First-principles data

Pd3CuAg2O6 [P2/m] by r2SCAN => mean distance from the Cu site to its 4 nearest neighbours 1.919 Å